compound & symmetry & system & functional & remark & result & lab value \\
\hline
LuTi2TaO8 & I-4m2 & - & PBEsol & - & elastic tensor component C33 398.8 GPa; elastic tensor component C44 38.02 GPa; Poisson's ratio (Voigt–Reuss–Hill average) 0.361; v_L (polycrystal) 6.525 km/s; polycrystalline transverse sound velocity 3.041 km/s; Debye temperature (elastic) 444.1 K & - \\
HfY2N & Immm & - & PBEsol & - & lowest q = 0 optical phonon frequency ν_opt (minus sign if imaginary) 119.8 cm^-1 & - \\
disilver carbonate (Ag2CO3) & P2_1/m & - & HSE06 & - & theoretical band gap 1.90 eV & band gap = 2.5 eV (monoclinic) \\
IrSnTe & P21/c & -3% biaxial strain in the (001) plane & PBEsol & doubtful: two programs disagree under PBEsol & elastic strain energy 34.97 meV atom⁻¹ & - \\
GaAl2Zn6V3 & C2/m & under 8 GPa & BEEF-vdW & - & V/N 13.5 Å³/atom & - \\
SnAgRbCl6 & P312 & in the CsAgSnCl6 lattice & PET-OMat-S (machine-learned potential) & without LO-TO splitting & highest phonon wavenumber at q = 0 (without LO–TO splitting) 269 cm^-1 & - \\
GaBNP & P3m1 & -4.5% (10-10) biaxial strain, out-of-plane dimension fixed & HSE06 & - & theoretical band gap 1.57 eV & - \\
BGa3Al4N8 & P3m1 & - & r2SCAN & - & V/N 10.3 Å³/atom & - \\
SrCu2 & P6/mmm & - & SevenNet-0 (machine-learned potential) & - & G_Hill 15.13 GPa; polycrystalline Young's modulus (Hill) 41.04 GPa; elastic tensor component C11 74.75 GPa; elastic tensor component C12 51.41 GPa; elastic tensor component C13 32.96 GPa; elastic tensor component C33 56.54 GPa & - \\
AgBS2 & C2/c & - & r2SCAN & - & average high-frequency dielectric constant 5.406; static refractive index n(0) averaged over directions 2.325 & - \\
CuNi3Si2 & P6/mmm & - & rSCAN & - & electronic DOS in a window of about ±0.2 eV centered on the Fermi energy 0.458 states/eV per atom & - \\
BeCd2MgS4 & Pm & - & RS-DDH & - & theoretical direct gap E_g,dir 3.470 eV & - \\
FeCa2O3 & P-3m1 & - & HSE06+BSE & - & E_b (lowest direct exciton) 2.365 eV; lowest bright exciton energy 2.440 eV & - \\
SnHgBa & P-6m2 & - & r2SCAN & - & theoretical band gap 0.00 eV & - \\
HgCd3Se2STe & Cm & - & PET-OMat-S+D3(BJ) (machine-learned potential) & - & V/N 29.4 Å³/atom & - \\
L12 Pt3Sn & Pm-3m & - & PET-OMat-S (machine-learned potential) & without LO-TO splitting & highest phonon wavenumber at q = 0 (without LO–TO splitting) 167 cm^-1 & - \\
LaYP2 & P4/mmm & - & PBEsol & - & a-axis lattice constant 4.107 Å; lattice parameter c 5.792 Å; ρ 4.926 g/cc; mean nearest-neighbour distance 2.896 Å & - \\
PbN3Cl & P2_1/m & - & PBEsol & - & a-axis lattice constant 5.380 Å; lattice parameter b 4.180 Å; lattice parameter c 7.549 Å; ρ 5.669 g/cc; mean nearest-neighbour distance 1.839 Å; β (conventional cell) 100.8 deg & - \\
GaIn4Sb5 & R3m & - & TM & doubtful: the cell isn't fully relaxed & electronic DOS in a window of about ±0.2 eV centered on the Fermi energy 0.037 states/eV per atom & - \\
SnCaAgNaS4 & I-4 & - & PBEsol & - & Debye temperature (elastic) 178.3 K & - \\
VZr2N & Immm & - & r2SCAN & - & ρ 6.360 g/cc; mean nearest-neighbour distance 2.091 Å; a-axis lattice constant 3.303 Å; lattice parameter b 3.836 Å; lattice parameter c 10.19 Å; mean distance d_avg of the 2 nearest atoms from the V site 1.918 Å & - \\
Si6GeCSn4 & C2 & +2.4% (001) biaxial strain & HISS & - & elastic strain energy 12.00 meV atom⁻¹; ⟨σ_∥⟩ (tension positive) 3.511 GPa & - \\
AlScN2 & P-4m2 & -1% (110) biaxial strain & DD-RSH-CAM & - & theoretical band gap 3.85 eV & - \\
Ru4ZrMg & F-43m & +1% (001) biaxial strain & r2SCAN+D3(BJ)-ATM & - & electronic DOS in a window of about ±0.2 eV centered on the Fermi energy 1.057 states/eV per atom; elastic strain energy 1.272 meV atom⁻¹; ⟨σ_∥⟩ (tension positive) 1.318 GPa & - \\